Simulation summary

PBE0-D3(BJ) predicts that gaseous BaH2 has a R(Ba-H), central atom-ligand of 2.257 Å, an intrinsic atomic orbital partial charge on the central barium of 1.60 e and a Bader charge of the central Ba atom of 1.44 e.